Computed values

At the RPBE on r²SCAN geometries level, phosphorus in place of an tantalum atom in amorphous Ni$_{50}$Ta$_{50}$ (mean over sites) (remark: not checked against measurements; a learned potential made the glass; only 1 site gave a value; sites were chosen for an easy hop of the host's atom) shows a binding energy of the solute–V_Ta pair at neighbouring sites (positive = bound) of 0.01 eV.
At the DFT-r2SCAN level, zinc in place of an tantalum atom in amorphous Ta$_{39}$Al$_{14}$N$_{47}$ (mean over sites) (remark: not checked against measurements; a learned potential made the glass; only 2 sites gave a value; sites were chosen for an easy hop of the host's atom) shows a binding energy of the solute–V_Ta pair at neighbouring sites (positive = bound) of -0.06 eV, a hopping barrier to a neighbouring vacant Ta site of 0.24 eV and an activation energy of the vacancy hop relative to that of Ta itself (difference in barriers minus vacancy binding) of -1.72 eV.